{"formula": "Ga3Al2P3As2", "sg": "R3m", "xc": "DFT-r2SCAN", "remark": "without LO-TO splitting", "maximum zone-center phonon frequency (no LO-TO splitting) [cm⁻¹]": 454}
{"formula": "Mo₈Al₃B", "sg": "#89", "xc": "DFT-PBEsol", "elastic constant C33 [GPa]": 356.6, "elastic constant C44 [GPa]": 131.0, "Poisson's ratio (Voigt–Reuss–Hill average)": 0.288, "longitudinal sound velocity v_l (polycrystalline) [km s⁻¹]": 6.681, "aggregate shear-wave velocity V_S [km s⁻¹]": 3.646, "Θ_D (elastic) [K]": 499.0}
{"formula": "Sc2Te3", "sg": "R-3c", "xc": "PET-OMAD-S (machine-learned potential)", "elastic constant C44 [GPa]": 31.45, "Poisson's ratio (Voigt–Reuss–Hill average)": 0.276, "longitudinal sound velocity v_l (polycrystalline) [km s⁻¹]": 3.820, "aggregate shear-wave velocity V_S [km s⁻¹]": 2.125, "Θ_D (elastic) [K]": 228.6}
{"formula": "CdGaSbS", "sg": "R3m", "case": "-2.4% biaxial strain in the (11-20) plane, other dimensions held", "xc": "DFT-HSE06", "theoretical band-gap energy [eV]": 0.96}
{"formula": "Sn7Ge4Si", "sg": "P3m1", "xc": "WC", "electronic density of states near the Fermi level (within about 0.4 eV) [states/eV per atom]": 0.121}
{"formula": "MgYAuGa", "sg": "#216", "xc": "PET-OMat-S (machine-learned potential)", "volume [Å³ per atom]": 20.7}
{"formula": "CoRh₃Fe₂Ga₂", "sg": "#69", "xc": "DFT-r2SCAN", "mean Rh–neighbor distance (8 nearest neighbors) [angstrom]": 2.571}
{"formula": "Sn2WMoTe8", "sg": "P3m1", "xc": "rVV10", "volume [Å³ per atom]": 29.5}
{"formula": "post-perovskite CaSnO₃", "measured": "CaSnO3 (perovskite type, Pnma): density 5.572 g/cm³ (X-ray cell volume)", "xc": "DFT-HSE06", "a [angstrom]": 3.120, "length of lattice vector b [angstrom]": 10.37, "c lattice constant [angstrom]": 7.525, "density [g/cm³]": 5.643, "average nearest-neighbor distance [angstrom]": 2.120, "mean Ca–neighbor distance (8 nearest neighbors) [angstrom]": 2.483}
{"formula": "LaPd₂Al₃", "sg": "#191", "xc": "DFT-r2SCAN", "bulk modulus K [GPa]": 113}
{"formula": "Mg₆NPSb₂", "sg": "#225", "xc": "GAM", "Poisson's ratio (Voigt–Reuss–Hill average)": 0.225, "longitudinal sound velocity v_l (polycrystalline) [km s⁻¹]": 5.493, "aggregate shear-wave velocity V_S [km s⁻¹]": 3.274, "Θ_D (elastic) [K]": 399.1}
{"formula": "WSn₃S₃Se₅", "sg": "#156", "xc": "r2SCAN+rVV10", "volume [Å³ per atom]": 23.7}
{"formula": "Ta2Nb2CN", "sg": "P-3m1", "xc": "r2SCAN+SOC", "enthalpy of formation [eV/atom]": -0.84}
{"formula": "TaHfC", "sg": "P-1", "xc": "SevenNet-l3i5 (machine-learned potential)", "max. Γ phonon freq. (computed cell) [cm⁻¹]": 672.3}
{"formula": "PtAuCuZn", "sg": "Pmmm", "xc": "DFT-PBEsol", "density [g/cm³]": 15.35, "average nearest-neighbor distance [angstrom]": 2.659, "a [angstrom]": 3.630, "length of lattice vector b [angstrom]": 3.886, "c lattice constant [angstrom]": 3.994, "Pt-site bond length averaged over the 12 nearest neighbours [angstrom]": 2.715}
{"formula": "K2ThSb2", "sg": "P-3m1", "xc": "DFT-r2SCAN", "electron effective mass [m_e]": 0.67}
{"formula": "TiPd₃Au₂", "sg": "#65", "xc": "DFT-r2SCAN", "electronic density of states near the Fermi level (within about 0.2 eV) [states/eV per atom]": 0.446}
{"formula": "NaAgF₂", "sg": "#166", "xc": "DD-r2SCANH+SOC", "theoretical band-gap energy [eV]": 5.35}
{"formula": "AgNiP", "sg": "#129", "case": "on the lattice of MgNiP", "xc": "DFT (LDA)", "electronic density of states near the Fermi level (within about 0.2 eV) [states/eV per atom]": 0.689}
{"formula": "ZrIrCuIn", "sg": "F-43m", "xc": "TM", "enthalpy of formation [eV/atom]": -0.44}
{"formula": "CoAu3", "sg": "P4/mmm", "xc": "HSE12s", "remark": "not the ground state; without LO-TO splitting", "maximum zone-center phonon frequency (no LO-TO splitting) [cm⁻¹]": 193}
{"formula": "Ca₂Co₃Ag", "sg": "#166", "xc": "MACE-MPA-0 (machine-learned potential)", "remark": "without LO-TO splitting", "maximum zone-center phonon frequency (no LO-TO splitting) [cm⁻¹]": 189}
{"formula": "Ba2NaO3", "sg": "Immm", "xc": "DFT-HSE06", "remark": "without LO-TO splitting", "maximum zone-center phonon frequency (no LO-TO splitting) [cm⁻¹]": 491}
{"formula": "MgFeO₂", "sg": "#141", "xc": "DFT-r2SCAN", "maximum site-projected spin moment [μ_B]": 3.582}